Task: estimate the ωB97X-D3(BJ) result for gaseous APTES⁺ (doublet, cation of: (3-aminopropyl)triethoxysilane).
Answer: Hirshfeld fragment charge q(NH2) 0.42 e, min. signed Hirshfeld charge on one CH2 unit -0.05 e, highest Hirshfeld charge on any CH2 group 0.20 e, stockholder (Hirshfeld) charge on Si 0.50 e, least positive Hirshfeld partial charge among the oxygen atoms -0.26 e and highest q_Hirshfeld among the O atoms -0.24 e

Q: What does ωB97X-D3(BJ) give for gaseous 4-MeC6H4NH2 (name: 4-methylaniline)?
A: The Hirshfeld fragment charge q(NH2) is 0.04 e, the q_min (Hirshfeld, one C atom without attached H) is -0.03 e, the highest Hirshfeld net atomic charge on one carbon with no bonded hydrogen neighbours is 0.03 e, the min. signed Hirshfeld charge on one CH unit is -0.03 e, the highest Hirshfeld charge on any CH group is 0.00 e and the Hirshfeld fragment charge q(CH3) is 0.03 e.